First-principles data

Calculations on an In atom (neighbours O at 2.08, 2.10, 2.20, 2.21, 2.26 and 2.38 Å; nearest metal Zn at 3.11 Å; 2.81 Å from the defect) at interstitial H (charge +1; as a hydroxyl; nearest metals Ga at 2.4 Å, In at 2.6 Å, In at 2.6 Å, Zn at 2.7 Å and In at 2.8 Å) in amorphous 3:1:2 indium-gallium-zinc oxide with r2SCAN (remark: such values missed their lab check, which had only other elements; a learned potential made the glass) yield a C_Q(¹¹⁵In) of 213 MHz and an electric-field-gradient (EFG) asymmetry η of 0.27.
With LAK on r2SCAN geometries, we obtain for an In atom (bonded to 5 O and 1 H; to 5 O without the defect; 1.95 Å from the defect) at an O vacancy holding one H (charge -1; as H on metal; the missing O was bonded to 3 In and 1 Zn; nearest metals Ga at 1.7 Å, In at 1.7 Å, In at 2.5 Å, In at 2.9 Å and Zn at 3.2 Å) in amorphous 4:1:1 indium-gallium-zinc oxide (remark: such values missed their lab check, which had only other elements; a learned potential made the glass; metals trap two of the electrons, and in HSE06 such forms are almost never as stable as charge +1) a C_Q(¹¹⁵In) of 191 MHz.
With HSE06 on r2SCAN geometries, we obtain for an In atom (bonded to 5 O; 3.28 Å from the defect) at an O vacancy holding one H (charge -1; as H on metal; the missing O was bonded to 2 In and 1 Zn; nearest metals Zn at 1.7 Å, In at 1.7 Å, In at 2.3 Å, Zn at 3.2 Å and In at 3.3 Å) in low-density amorphous structure of InGaZnO<sub>4</sub> at 5.53 grams per cubic centimetre (remark: such values missed their lab check, which had only other elements; a learned potential made the glass; metals trap two of the electrons, and in HSE06 such forms are almost never as stable as charge +1) a C_Q(¹¹⁵In) of -430 MHz.
Calculations on an In atom (bonded to 6 O; 3.77 Å from the defect) at interstitial H (charge -1; as H on metal; nearest metals Zn at 1.6 Å, Zn at 1.7 Å, Zn at 2.9 Å, Ga at 3.2 Å and In at 3.5 Å) in amorphous In-Ga-Zn oxide (In:Ga:Zn = 1:1:4) with HSE06 on r2SCAN geometries (remark: such values missed their lab check, which had only other elements; a learned potential made the glass; usually not the lowest form at this charge; includes a lasting rearrangement of the glass; the sign means little, as η is near 1) yield a C_Q(¹¹⁵In) of 165 MHz.
With LAK on r2SCAN geometries, we obtain for an In atom (with a share of the trapped electrons; neighbours O at 2.16, 2.17, 2.23, 2.28 and 2.31 Å; nearest metal Ga at 2.87 Å; 2.14 Å from the defect) at an O vacancy (charge 0; the missing O was bonded to 2 In, 1 Ga and 1 Zn; nearest metals Ga at 1.7 Å, In at 2.1 Å, In at 2.4 Å, Zn at 2.7 Å and Zn at 2.9 Å) in amorphous 2:1:3 indium-gallium-zinc oxide (remark: such values missed their lab check, which had only other elements; a learned potential made the glass; it may ionize in a larger cell) a C_Q(¹¹⁵In) of 220 MHz and an electric-field-gradient (EFG) asymmetry η of 0.30.
Calculations on an In atom (bonded to 5 O and 1 H; to 5 O without the defect; 2.22 Å from the defect) at an O vacancy holding one H (charge +1; as H on metal; the missing O was bonded to 1 In, 1 Ga and 2 Zn; nearest metals Zn at 1.9 Å, Ga at 1.9 Å, In at 2.2 Å, Zn at 2.4 Å and In at 3.4 Å) in amorphous In-Ga-Zn oxide (In:Ga:Zn = 1:1:2) with HSE06 on r2SCAN geometries (remark: such values missed their lab check, which had only other elements; a learned potential made the glass) yield a C_Q(¹¹⁵In) of 319 MHz.
With r2SCAN, we obtain for an In atom (with a share of the trapped electrons; neighbours O at 2.16, 2.17 and 2.38 Å; nearest metal Zn at 2.71 Å; 5.19 Å from the defect) at interstitial H (charge -1; as a hydroxyl; nearest metals In at 2.5 Å, In at 2.7 Å, Zn at 2.8 Å, Zn at 2.8 Å and In at 2.9 Å) in amorphous 2:1:1 indium-gallium-zinc oxide (remark: such values missed their lab check, which had only other elements; a learned potential made the glass; the structure isn't a minimum in HSE06; metals trap two of the electrons, and in HSE06 such forms are almost never as stable as charge +1; includes a lasting rearrangement of the glass) a C_Q(¹¹⁵In) of 386 MHz and an electric-field-gradient (EFG) asymmetry η of 0.74.
With r2SCAN, we obtain for an In atom (with a share of the trapped electrons; neighbours O at 2.08, 2.17, 2.19 and 2.20 Å; nearest metal In at 2.92 Å; 2.45 Å from the defect) at an O vacancy holding one H (charge -1; as H on metal; the missing O was bonded to 4 In; nearest metals In at 2.2 Å, In at 2.4 Å, In at 2.5 Å, In at 2.6 Å and In at 2.6 Å) in amorphous In-Ga-Zn oxide (In:Ga:Zn = 10:1:1) (remark: such values missed their lab check, which had only other elements; a learned potential made the glass; it may ionize in a larger cell; metals trap two of the electrons, and in HSE06 such forms are almost never as stable as charge +1) a C_Q(¹¹⁵In) of 198 MHz and an electric-field-gradient (EFG) asymmetry η of 0.43.